Formula; Theory; Remark; Result
asymmetric 27.8° grain boundary (2 -8 7)/(-10 4 1) (Σ13) in CsCl-type RhAl; r2SCAN meta-GGA; a lower structure may exist; maximum interstitial hole radius, hole centre to nearest atom centre 2.30 Å
Σ29 (520)[001] symmetric tilt grain boundary in rock-salt TiN; r2SCAN meta-GGA; -; distance from the center of the largest interstitial hole to the nearest nucleus 2.31 Å
Σ61 (650)[001] symmetric tilt grain boundary in fcc Al; r2SCAN meta-GGA; -; distance from the center of the largest interstitial hole to the nearest nucleus 2.27 Å
asymmetric 54.0° grain boundary (-2 -11 8)/(-4 -1 2) (Σ63) in fcc Cu; r2SCAN meta-GGA; -; maximum interstitial hole radius, hole centre to nearest atom centre 2.04 Å
Σ5 (001) twist grain boundary in L12 Al3Sc; r2SCAN meta-GGA; -; distance from the center of the largest interstitial hole to the nearest nucleus 2.21 Å
86° asymmetric boundary in hcp ruthenium where an (8 -9 1 5) plane meets an (4 -3 -1 -15) plane; r2SCAN meta-GGA; -; maximum interstitial hole radius, hole centre to nearest atom centre 2.19 Å
the asymmetric 43.2° grain boundary (5 -8 4)/(-10 -2 1) (Σ35) in L12 Zr3Al; r2SCAN meta-GGA; -; maximum interstitial hole radius, hole centre to nearest atom centre 2.41 Å
asymmetric 48.2° grain boundary (5 -7 1)/(-1 -1 1) (Σ15) in fluorite NiSi2; r2SCAN meta-GGA; -; maximum interstitial hole radius, hole centre to nearest atom centre 2.56 Å
47° (-3 7 -6)/(-3 1 -6) asymmetric grain boundary in C11b WSi2; r2SCAN meta-GGA; a lower structure may exist; maximum interstitial hole radius, hole centre to nearest atom centre 2.19 Å
~[0.63 -0.63 0.5] fault (initially a 1/2[1 -1 1](1 1 0) APB) in RuAl (CsCl structure); r2SCAN meta-GGA; it slid to another displacement vector as it relaxed; maximum interstitial hole radius, hole centre to nearest atom centre 1.80 Å
Σ3(771)/(113)[1-10] asymmetric tilt GB in diamond cubic Si; r2SCAN meta-GGA; -; distance from the center of the largest interstitial hole to the nearest nucleus 2.94 Å
the Σ9 (111)/(-1-15)[1-10] asymmetric tilt grain boundary in fcc Ir; r2SCAN meta-GGA; -; distance from the center of the largest interstitial hole to the nearest nucleus 2.07 Å
Σ29 (423)[11-2] symmetric tilt grain boundary in CsCl-type NiAl; r2SCAN meta-GGA; -; distance from the center of the largest interstitial hole to the nearest nucleus 1.96 Å
(20-21)[1-210] symmetric tilt grain boundary in hcp Zr; r2SCAN meta-GGA; r2SCAN puts another bulk phase lower; distance from the center of the largest interstitial hole to the nearest nucleus 2.25 Å
(11-24)[1-100] symmetric tilt grain boundary in hcp Hf; r2SCAN meta-GGA; "a lower structure may exist; may depend on the cell's size; the boundary is a wide layer"; distance from the center of the largest interstitial hole to the nearest nucleus 2.23 Å
[001] symmetric tilt GB Σ13(320) of bcc-Ta; r2SCAN meta-GGA; -; distance from the center of the largest interstitial hole to the nearest nucleus 2.08 Å
Σ31 (651)[-111] symmetric tilt grain boundary in CsCl-type IrAl; r2SCAN meta-GGA; -; distance from the center of the largest interstitial hole to the nearest nucleus 2.15 Å
Σ5 (210)[001] symmetric tilt grain boundary in bcc Fe; r2SCAN meta-GGA; r2SCAN probably overstates its magnetism; distance from the center of the largest interstitial hole to the nearest nucleus 2.01 Å
Σ49 (9-14)[11-2] symmetric tilt grain boundary in bcc Mo; r2SCAN meta-GGA; -; distance from the center of the largest interstitial hole to the nearest nucleus 2.25 Å
asymmetric 48.2° grain boundary (5 -7 1)/(-1 -1 1) (Σ15) in fluorite PtAl2; r2SCAN meta-GGA; -; maximum interstitial hole radius, hole centre to nearest atom centre 2.56 Å
Σ5 (430)/(100)[001] asymmetric tilt grain boundary in bcc W; r2SCAN meta-GGA; -; distance from the center of the largest interstitial hole to the nearest nucleus 2.19 Å
the Σ9 (114)[1-10] symmetric tilt grain boundary in diamond-cubic Ge; r2SCAN meta-GGA; "a lower structure may exist; may depend on the cell's size; the boundary is a wide layer"; distance from the center of the largest interstitial hole to the nearest nucleus 3.05 Å
the (413) twin boundary in C11b MoSi2; r2SCAN meta-GGA; -; distance from the center of the largest interstitial hole to the nearest nucleus 2.11 Å
Σ3 [1-10] asymmetric tilt grain boundary with boundary planes (11-1) and (-1-15) in bcc Nb; r2SCAN meta-GGA; -; distance from the center of the largest interstitial hole to the nearest nucleus 1.99 Å